{"formula": "TeSePtS6", "sg": "#8", "xc": "rev-vdW-DF2", "computed band gap Eg [eV]": 0.50}
{"formula": "Bi2BaS4", "sg": "#63", "xc": "DD-r2SCANH+SOC", "computed band gap Eg [eV]": 0.92}
{"formula": "GaBiO3", "sg": "#54", "case": "-0.75% biaxial strain in the (010) plane", "xc": "B1WC", "computed band gap Eg [eV]": 3.07}
{"formula": "Ba3GeN", "sg": "#221", "case": "on the lattice of Ba3SnN", "xc": "vdW-DF2", "computed band gap Eg [eV]": 0.00}
{"formula": "AgRbCs4O2Te", "sg": "#123", "xc": "AM05", "computed band gap Eg [eV]": 1.24}
{"formula": "Ga2RhV5", "sg": "#115", "xc": "HSE06 hybrid DFT", "computed band gap Eg [eV]": 0.00}
{"formula": "MgHgSeTe", "sg": "Cm", "case": "on the lattice of MnHgSeTe", "xc": "r2SCAN meta-GGA", "computed band gap Eg [eV]": 0.19}
{"formula": "Al4Sc3Ge2", "sg": "#189", "xc": "SCAN+rVV10", "computed band gap Eg [eV]": 0.00}
{"formula": "Cs2TiSe3", "sg": "Cmcm", "case": "+2% biaxial strain in the (010) plane", "xc": "HSE06 hybrid DFT", "computed band gap Eg [eV]": 2.03}
{"formula": "CdMg2Te3", "sg": "#9", "xc": "HSE06 hybrid DFT", "computed band gap Eg [eV]": 2.65}
{"formula": "CoIrCaSi2", "sg": "#119", "xc": "r2SCAN meta-GGA", "computed band gap Eg [eV]": 0.00}
{"formula": "SnIrTe4", "sg": "#12", "case": "+1.5% uniaxial strain along [001]", "xc": "DFT (PBEsol)", "computed band gap Eg [eV]": 0.00}